{"formula": "ScPd5Ag2", "sg": "I4/mmm", "case": "(1 0 0) face, film thickness 4.0 Å", "xc": "WC", "remark": "doubtful: it includes the strain energy of another functional's geometry", "surface energy [J/m2]": 1.72}
{"formula": "TiRh8", "sg": "I4/mmm", "case": "(110) surface, 22.8 Å film", "xc": "N12", "remark": "doubtful: it includes the strain energy of another functional's geometry", "surface energy [J/m2]": 2.39}
{"formula": "Mg2Cd2S3Te", "sg": "P3m1", "case": "(11-20) face, film thickness 4.2 Å", "xc": "HSE06", "surface energy [J/m2]": 0.29}
{"formula": "Pb4SSe3", "sg": "P21/m", "case": "(100) surface, 8.6 Å film", "xc": "PBEsol", "surface energy [J/m2]": 0.35}
{"formula": "Pd2B", "sg": "Pnnm", "case": "(010) surface, 7.6 Å film", "xc": "MACE-MPA-0 (machine-learned potential)", "surface energy [J/m2]": 1.60}
{"formula": "stishovite (silicon dioxide)", "sg": "P4_2/mnm", "case": "(1 0 1) face, film thickness 9.0 Å", "xc": "LDA", "surface energy [J/m2]": 2.51, "observed": "SiO2 (phase not stated): mean surface energy 0.287 J/m² (surface free energy in vacuo)"}
{"formula": "Ba2Al", "sg": "C2/m", "case": "(110) surface, 8.8 Å film", "xc": "HSE06", "remark": "doubtful: it includes the strain energy of another functional's geometry", "surface energy [J/m2]": 0.31}
{"formula": "YAu", "sg": "Cmcm", "case": "(1 0 0) face, film thickness 5.5 Å", "xc": "PBEsol", "surface energy [J/m2]": 1.25}
{"formula": "SrNi2Si", "sg": "Pmmn", "case": "(100) surface, 7.9 Å film", "xc": "PET-OMat-S (machine-learned potential)", "surface energy [J/m2]": 1.19}
{"formula": "Sc2Cu2Sn", "sg": "P4/mbm", "case": "(1 0 0) face, film thickness 10.6 Å", "xc": "N12", "surface energy [J/m2]": 1.56}
{"formula": "Hg2Zn2SeTe3", "sg": "P3m1", "case": "(11-20) face, film thickness 8.7 Å", "xc": "r2SCAN", "surface energy [J/m2]": 0.17}
{"formula": "Rh3Ni", "sg": "I4/mmm", "case": "(100) surface, 5.6 Å film", "xc": "r2SCAN", "remark": "doubtful", "surface energy [J/m2]": 2.58}
{"formula": "manganese metal (Mn)", "sg": "P6_3/mmc", "case": "(0001) face, film thickness 4.0 Å", "xc": "PBEsol", "surface energy [J/m2]": 3.00}
{"formula": "MgHfZrZn", "sg": "P4mm", "case": "(1 1 0) face, film thickness 10.9 Å", "xc": "BLYP", "remark": "doubtful: it includes the strain energy of another functional's geometry", "surface energy [J/m2]": 1.21}
{"formula": "Ta2RuPt", "sg": "C2/m", "case": "(0 0 1) face, film thickness 9.7 Å", "xc": "BEEF-vdW", "remark": "doubtful: it includes the strain energy of another functional's geometry", "surface energy [J/m2]": 2.35}
{"formula": "Ag2AsS3", "sg": "Imm2", "case": "(0 1 0) face, film thickness 17.1 Å", "xc": "r²SCAN+D3(BJ)-ATM", "remark": "doubtful: it includes the strain energy of another functional's geometry", "surface energy [J/m2]": 0.36}
{"formula": "PdAl4Si", "sg": "R-3m", "case": "(11-20) face, film thickness 6.3 Å", "xc": "PBEsol", "surface energy [J/m2]": 1.16}
{"formula": "La3RuTe", "sg": "C2/m", "case": "(0 1 0) face, film thickness 8.6 Å", "xc": "PET-OMat-S (machine-learned potential)", "surface energy [J/m2]": 0.62}
{"formula": "Ni3Cu7", "sg": "C2/m", "case": "(1 0 0) face, film thickness 12.4 Å", "xc": "MACE-MPA-0 (machine-learned potential)", "surface energy [J/m2]": 1.94}
{"formula": "Cu2NiAsS4", "sg": "I-42m", "case": "(1 0 0) face, film thickness 13.0 Å", "xc": "HSE06", "remark": "doubtful: it includes the strain energy of another functional's geometry", "surface energy [J/m2]": 0.27}
{"formula": "Pd6Ga8Al", "sg": "R-3", "case": "(0001) face, film thickness 10.3 Å", "xc": "BLYP", "remark": "doubtful: it includes the strain energy of another functional's geometry", "surface energy [J/m2]": 0.75}
{"formula": "Sc3Zr", "sg": "P-6m2", "case": "(11-20) surface, 4.9 Å film", "xc": "r2SCAN", "surface energy [J/m2]": 1.38}
{"formula": "Ta8Pd", "sg": "I4/mmm", "case": "(1 0 0) face, film thickness 14.4 Å", "xc": "MACE-MPA-0 (machine-learned potential)", "surface energy [J/m2]": 2.78}
{"formula": "BaAg3Sn", "sg": "I4mm", "case": "(1 0 0) face, film thickness 9.9 Å", "xc": "r²SCAN+rVV10+SOC", "remark": "doubtful: it includes the strain energy of another functional's geometry", "surface energy [J/m2]": 0.91}
{"formula": "RbCl3", "sg": "P-1", "case": "(1 0 0) face, film thickness 16.5 Å", "xc": "LDA", "remark": "doubtful: it includes the strain energy of another functional's geometry", "surface energy [J/m2]": 0.10}
{"formula": "Sc4CSn2", "sg": "I4/mmm", "case": "(0 0 1) face, film thickness 22.2 Å", "xc": "PBEsol", "surface energy [J/m2]": 0.69}
{"formula": "hexagonal TbH3O3", "case": "(0001) face, film thickness 7.0 Å", "xc": "MACE-MPA-0 (machine-learned potential)", "surface energy [J/m2]": 0.59}
{"formula": "SrAs", "sg": "Immm", "case": "(100) surface, 13.7 Å film", "xc": "WC", "remark": "doubtful: it includes the strain energy of another functional's geometry", "surface energy [J/m2]": 0.65}
{"formula": "LaScCu4", "sg": "P6/mmm", "case": "(10-10) surface, 14.6 Å film", "xc": "PBEsol", "surface energy [J/m2]": 1.50}
{"formula": "Cu2CoBr4", "sg": "I-42m", "case": "(1 0 1) face, film thickness 4.9 Å", "xc": "HISS", "remark": "doubtful: it includes the strain energy of another functional's geometry", "surface energy [J/m2]": 0.08}
{"formula": "CaMgZn2Al", "sg": "I-4m2", "case": "(1 0 0) face, film thickness 10.5 Å", "xc": "HSE06", "remark": "doubtful: it includes the strain energy of another functional's geometry", "surface energy [J/m2]": 0.95}
{"formula": "YCuS2", "sg": "P212121", "case": "(001) surface, 6.2 Å film", "xc": "PBEsol", "surface energy [J/m2]": 0.58}